Computed values

Bi1 Cs6 Sb1 Te6 (R3m, #160) | r2SCAN+rVV10 (remark: doubtful: it includes the strain energy of another functional's geometry) | ΔH_mix relative to Cs3SbTe3 (R3m) and Cs3BiTe3 (R3m) 0.684 meV per atom